## monoclinic Sn2Si5Ge (space group Pm, monoclinic)
HSE06 results
K0: 77 GPa